{"compound": "tetragonal NbCrF6", "space_group": "P4/mmm", "method": "r2SCAN meta-GGA", "density [g/cm³]": 3.221, "mean distance to the nearest neighbour [Å]": 1.972, "lattice constant a [Å]": 5.797, "lattice constant c [Å]": 3.971, "mean distance from the Cr site to its 6 nearest neighbours [Å]": 2.085}
{"compound": "cubic CuAg3", "space_group": "Pm-3m", "method": "r2SCAN meta-GGA", "density [g/cm³]": 10.08, "mean distance to the nearest neighbour [Å]": 2.825, "lattice constant a [Å]": 3.995, "mean distance from the Ag site to its 12 nearest neighbours [Å]": 2.825}
{"compound": "orthorhombic TaW7", "space_group": "Immm", "method": "r2SCAN meta-GGA", "density [g/cm³]": 18.90, "mean distance to the nearest neighbour [Å]": 2.737, "lattice constant a [Å]": 3.183, "lattice constant b [Å]": 4.500, "lattice constant c [Å]": 18.01, "mean distance from the W site to its first shell of neighbours [Å]": 2.830}
{"compound": "monoclinic PbHgS2", "space_group": "P2_1/m", "method": "r²SCAN+rVV10", "density [g/cm³]": 7.734, "mean distance to the nearest neighbour [Å]": 2.582, "lattice constant a [Å]": 6.757, "lattice constant b [Å]": 4.057, "lattice constant c [Å]": 7.554, "β of the conventional cell [°]": 101.9}
{"compound": "orthorhombic Cu2CdSnS2Se2", "space_group": "Amm2", "method": "HSE06 hybrid DFT", "density [g/cm³]": 5.214, "mean distance to the nearest neighbour [Å]": 2.412, "lattice constant a [Å]": 8.128, "lattice constant b [Å]": 8.126, "lattice constant c [Å]": 11.19}
{"compound": "tetragonal Sc2Rh4ZnAl", "space_group": "P4/mmm", "method": "r2SCAN meta-GGA", "density [g/cm³]": 8.338, "mean distance to the nearest neighbour [Å]": 2.671, "lattice constant a [Å]": 4.371, "lattice constant c [Å]": 6.191, "mean distance from the Zn site to its 14 nearest neighbours [Å]": 2.864}
{"compound": "rhombohedral VCo5Al2", "space_group": "R-3m", "method": "DFT (PBEsol)", "remark": "doubtful", "density [g/cm³]": 7.412, "mean distance to the nearest neighbour [Å]": 2.423, "lattice constant a [Å]": 3.985, "lattice constant c [Å]": 19.52, "mean distance from the Co site to its 8 nearest neighbours [Å]": 2.444}
{"compound": "rhombohedral MgHg6Te7", "space_group": "R3m", "method": "r2SCAN meta-GGA", "density [g/cm³]": 7.124, "mean distance to the nearest neighbour [Å]": 2.837, "lattice constant a [Å]": 4.647, "lattice constant c [Å]": 79.32, "mean distance from the Mg site to its 4 nearest neighbours [Å]": 2.807}
{"compound": "orthorhombic PtTe2", "space_group": "Pnma", "method": "r²SCAN+D3(BJ)", "density [g/cm³]": 10.00, "mean distance to the nearest neighbour [Å]": 2.688, "lattice constant a [Å]": 13.93, "lattice constant b [Å]": 4.046, "lattice constant c [Å]": 5.306, "shortest distance from Pt to another atom [Å]": 2.685, "lab value": "PtTe2 (moncheite, P-3m1): density 10.16 g/cm³"}
{"compound": "trigonal Li2TcF6", "space_group": "P-3m1", "method": "r2SCAN meta-GGA", "density [g/cm³]": 2.693, "mean distance to the nearest neighbour [Å]": 1.799, "lattice constant a [Å]": 5.790, "lattice constant c [Å]": 4.795, "mean distance from the Li site to its 3 nearest neighbours [Å]": 1.782}
{"compound": "monoclinic Zr3Te2Se", "space_group": "C2/m", "method": "r²SCAN+D3(BJ)", "density [g/cm³]": 7.084, "mean distance to the nearest neighbour [Å]": 2.805, "lattice constant a [Å]": 15.82, "lattice constant b [Å]": 5.268, "lattice constant c [Å]": 6.837, "β of the conventional cell [°]": 90.25}
{"compound": "CrAl4", "space_group": "I4/m", "method": "DFT (PBEsol)", "density [g/cm³]": 3.724, "mean distance to the nearest neighbour [Å]": 2.619, "lattice constant a [Å]": 6.440, "lattice constant c [Å]": 3.439, "mean distance from the Cr site to its 12 nearest neighbours [Å]": 2.714}